DFT results

[PBEsol] BaCaZn, thin (100)-oriented layer, ~14 Å thick, indexed on the ordered crystal's axes, outermost Ca replaced by Sr: E_vac − EF = 2.75 eV
[PBEsol] BeHg4Te5, (010) film, about 9 Å thick (on the ordered crystal's own axes), with Se for the outermost Te: calculated minimum direct band gap = 0.663 eV